We ran rev-vdW-DF2 on SiIN(C(CH3)(NCH3))(CH3) adsorbed on Ni-terminated δ-Ni2Si(100) (axes b < a < c) (remark: an adsorbate has partly split) and found that its r(N–Si) within the adsorbate is 1.79 angstrom and its r(Si–I) within the adsorbate is 3.04 angstrom.